With rev-vdW-DF2//r2SCAN+rVV10, we obtain for the reaction Si2H6(g) → Si2H5* + H* (dissociative adsorption; Si2H5 goes to the Ge atom and H to the Si atom) at the two atoms of one dimer (bare Si and bare Ge) on Si(001)-(2×1):H surface, apart from the reacting sites (surface cell area 2.36 nm²) (remark: r2SCAN+rVV10 missed its lab check on barriers) an activation barrier (from the adsorbed state) of 0.29 eV, a transition-state energy (relative to the separated reactants) of -0.16 eV, a reverse barrier of 1.85 eV and an overall barrier (largest rise from any state to a later one) of 0.29 eV.

With ωB97M-V//r2SCAN+rVV10, we obtain for the reaction O-H* + BuCN → O-(BuCN·H)* (BuCN = pentanenitrile) on amorphous SiO2 surface with an OH density of 4.1 nm⁻² (1.45 nm² surface unit cell) (remark: r2SCAN+rVV10 missed its lab check on barriers; a lower path may exist; one patch of a glass that a learned potential made; the slab has a lower form) an activation barrier (from the adsorbed state) of 2.20 eV and a transition-state energy (relative to the separated reactants) of 0.95 eV.

Calculations on the etch step (*Si)(*SiH)2Si(OH) + H2O(g) + NH3(g) → (*Si)(*SiH)Si(OH)2 + *SiH2 + NH3(g) (H2O breaking the Si-Si chain bond, with NH3 as the proton's relay) on H-covered Si(110) with one adatom bound to each topmost Si (1.25 nm² supercell) with rev-vdW-DF2//r2SCAN+rVV10 (remark: r2SCAN+rVV10 missed its lab check on barriers) yield an activation barrier (from the adsorbed state) of 2.14 eV, a transition-state energy (relative to the separated reactants) of 1.22 eV and a reverse barrier (from the adsorbed products) of 1.45 eV.

Calculations on the reaction N-H* + SiH3(NiPr2) → N-SiH2(NiPr2)* + H2 (SiH3(NiPr2) = (diisopropylamino)silane) on amorphous Si3N4 with 4.3 NH2 and 4.3 NH per nm² (1.16 nm² cell) with r2SCAN+rVV10 (remark: this method missed its lab check on barriers; a lower path may exist; its edge-sharing tetrahedra may be unusually reactive; one patch of a glass that a learned potential made; the slab has a lower form) yield an activation barrier (from the adsorbed state) of 1.32 eV and a transition-state energy (relative to the separated reactants) of 0.64 eV.